[r2SCAN+D3(BJ)+SOC] A15 SiW3, neutral H interstitial (H_i), 32-site supercell: density of states within about 0.4 eV of the Fermi energy = 0.404 states/eV per atom
[r²SCAN] Zr3SiO8 (space group I-42m), N substituting for O (4-fold site), 1 in 32: total magnetic moment per cell = 1 μB, maximum local spin moment = 0.564 μB